According to r2SCAN+U shifted to the HSE06 gap, Mn5Sn(PO4)6 [P1] has a long-wavelength refractive index of 1.84, an ε<sub>∞</sub> of 3.40, a RI at 589 nm of 1.97, a long-wavelength refractive-index anisotropy of 0.059, a birefringence (λ = 589 nm) of 0.088 and a direct absorption onset at α = 1 μm⁻¹ of 2.42 eV.
At the r²SCAN level, tetragonal Cu<sub>15</sub>Ta<sub>3</sub>Nb<sub>2</sub>S<sub>20</sub> [#111] shows an average Bader charge of Cu of 0.48 e, an average Bader charge of Ta of 1.86 e, an average Bader charge of Nb of 1.72 e and an average Bader charge of S of -0.81 e.
According to r2SCAN+rVV10, monoclinic In<sub>2</sub>SBr [#12] has an intralayer electron effective mass of 0.40 m₀, an electron effective mass m<sub>n</sub>* (density of states) of 0.60 m₀, a N<sub>c</sub> at 300 K of 1.2e+19 cm^-3, a CB1–CB2 separation of 0.45 eV, a hole mass of 0.79 m₀ and an effective hole mass in the layer plane of 1.5 m₀.
At the r2SCAN+rVV10 level, triclinic C<sub>6</sub>H<sub>15</sub>Cl<sub>2</sub>N [#2] shows a volume of 9 Å³/atom.
At the r2SCAN+rVV10 level, triclinic Cs<sub>4</sub>Ga<sub>2</sub>Se<sub>5</sub> [#2] shows an electron effective mass m* of 1.00 m₀.
At the r2SCAN+rVV10 level, triclinic P<sub>2</sub>Se<sub>7</sub> [#2] shows an electron effective mass m* of 2.10 m₀.
At the r²SCAN level, orthorhombic Au<sub>8</sub>ZnIn<sub>2</sub> [#71] shows a number of electrons in occupied 5p states per In atom of 2.3 and an occupied In 5p band centre relative to E<sub>F</sub> of -3.82 eV.
At the r²SCAN level, monoclinic W<sub>2</sub>O<sub>3</sub>(PO<sub>4</sub>)<sub>2</sub> [#11] shows an elastic tensor component C<sub>46</sub> of 6.3 GPa.